We ran r2SCAN+rVV10 on a Pt interstitial (Pt_i) in rhombohedral Bi3SbTe6 [R-3m, No. 166] (ordered alloy) and found that its shortest Pt–Sb bond length, q = 0 is 2.57 angstrom.